Computed values

bare Cu(111) vs. bare amorphous Al2O3, initial uptake of tetrakis(tert-butoxo)hafnium with no inhibitor, precursor pressure at the surface 10 Pa; transition-state theory on r2SCAN+rVV10 (no better than guessing on published processes) (remark: this method missed its lab check on sticking probabilities; first steps on ideal surfaces, not a film's selectivity; one patch of a glass that a learned potential made; this approach missed its lab check on selectivity; uptake on bare Al2O3 may be too high); log10 of the uptake rate on Cu(111) over that on bare Al2O3 at 150 °C 0.0; log10 of the uptake rate on Cu(111) over that on bare Al2O3 at 250 °C -1.0